Computed values

| formula | space group | system | functional | remark | result |
|---|---|---|---|---|---|
| amorphous In-Ga-Zn-O (In:Ga:Zn = 10:1:1) | - | O atom (bonded to 3 In and 1 Ga; 2.93 Å from the defect) at an O vacancy (charge 0; the missing O was bonded to 2 In and 1 Ga; nearest metals Ga at 1.8 Å, In at 2.1 Å, In at 2.6 Å, In at 3.1 Å and In at 3.2 Å) | HSE06 on r2SCAN geometries | such values missed their lab check; a learned potential made the glass; it may ionize in a larger cell | quadrupole coupling C_Q of ¹⁷O -2.97 MHz |
| CH3C(C)CH3 adsorbed on Al/Co-terminated CoAl(110) | - | - | optB88-vdW//rev-vdW-DF2 | the same calculation in rev-vdW-DF2 missed its lab check | formation energy (against CH4(g) and H2(g)) 2.77 eV |
| clean RuAl(110) | - | surface Ru atom (bonded to 6 Al and 4 Ru, and to Si and Cl of the adsorbate; 0.2 Å above the adsorbate-free surface's top heavy atom) beside reacted SiMe3Cl (split into C2H6Si (on Ru), CH3 (on Ru) and Cl (on Al and Ru)), coverage 1.00 per nm² | RPBE ΔSCF on r2SCAN+rVV10 geometries | its lab check passed, but had no case like this; other products may be lower | core-level Ru 3d5/2 binding-energy shift (relative to the substrate's own line) 0.27 eV |
| GaN (space group P6_3mc) doped with 9.2×10²⁰ cm⁻³ of S replacing 2.08% of the N atoms | - | periodic array of neutral dopants, at the undoped r2SCAN lattice, no spin-orbit coupling | HSE06 on r2SCAN geometries | not checked against measurements | band velocity relative to the undoped band's (corrected for the array's band folding, at the Fermi surface) 1.01; spectral weight kept by the unfolded band (at the Fermi surface) 97 %; share of the band on S (at the Fermi surface) 0.7 %; share of the band on the replaced atom before doping (at the Fermi surface) 1.4 % |
| isolated neutral In–Pt diatomic system | - | lowest electronic state found, relative to the separate atoms | scalar-relativistic CCSD(T) | not checked against measurements; lacks spin-orbit coupling, which matters here | interaction energy (1.8 Å apart) 5.353 eV; interaction energy (2 Å apart) -0.489 eV; interaction energy (2.2 Å apart) -2.629 eV |
| gas-phase reaction ZnMe(OSiH3) → Zn(OSiH3) + Me | - | - | r2SCAN-D4//PBE0-D3(BJ) | the same calculation in ωB97M-V missed its lab check | bond dissociation enthalpy at 298 K 301.6 kJ/mol |
| CuAl2 | I4/mcm | Ar trapped at a vacancy of Cu, Ar next to 11 Al and 3 Cu, one Al atom moved from its own site to a site of Cu, including the vacancy's formation, Ar taken from Ar gas, removed Cu referred to the pure element | r2SCAN+rVV10 on rescaled r2SCAN geometries | not checked against measurements | solution energy (without zero-point energy) 5.56 eV; solution energy (with zero-point energy from r2SCAN) 5.60 eV |
| Si-terminated C54-TiSi2(111) surface with one Si atom at 0.6 Å depth replaced by Mg | - | axes a < b < c, Mg relaxes off the site | RPBE on rescaled rev-vdW-DF2 geometries | the same calculation in rev-vdW-DF2 missed its lab check on pure metals; the clean surface is partly reconstructed | substitution energy (Mg taken from solid Mg, Si returned to solid Si) 0.74 eV; segregation energy (from the like site 4.4 Å deep, negative if this site is favored) -0.62 eV |